Simulation summary

- bare ZrO2(001) (monoclinic, rearranged, 5.6 HF adsorbed per nm²), 1.07 nm² cell: r2SCAN+rVV10 (remark: a rebuilt layer, which a real surface needn't reach) ⟨q_Bader⟩ before modification, surface Zr sites taking up 1 added F 2.60 e, mean Bader charge of surface Zr bonded to 1 added F, after modification 2.68 e, average initial length of the Zr–O back bonds left unbroken by the modification, for surface Zr atoms that bond to 1 added F 2.108 Å, average backbond length to O after the modification for surface Zr bound to 1 of the added F (intact backbonds only) 2.130 Å
- rearranged clean β-Si3N4(0001) + 2.7 adsorbed HF per nm², 1.50 nm² cell: r2SCAN+rVV10 (remark: a rebuilt layer, which a real surface needn't reach) ⟨q_Bader⟩ before modification, surface Si sites taking up 1 added F 3.06 e, mean Bader charge of surface Si bonded to 1 added F, after modification 3.24 e, average initial length of the Si–N back bonds left unbroken by the modification, for surface Si atoms that bond to 1 added F 1.725 Å, average backbond length to N after the modification for surface Si bound to 1 of the added F (intact backbonds only) 1.742 Å